Crystal & Symmetry & Method & Result \\
\hline
C$_{4}$H$_{8}$N$_{2}$OS & P2$_{1}$/c & r2SCAN+rVV10 & magnitude of e²qQ/h at the S site 34.5 MHz; highest S NQR frequency 18.5 MHz \\
CePdSb2 & P4/nmm & r2SCAN & Pd–Sb nearest-neighbor distance 2.70 angstrom; closest Sb–Sb contact distance 3.17 angstrom; Ce–Sb nearest-neighbor distance 3.31 angstrom \\